Simulation summary

In6GaSn2 (C2/m) by BEEF-vdW (remark: doubtful: it includes the strain energy of another functional's geometry) -> formation energy 0.06 eV per atom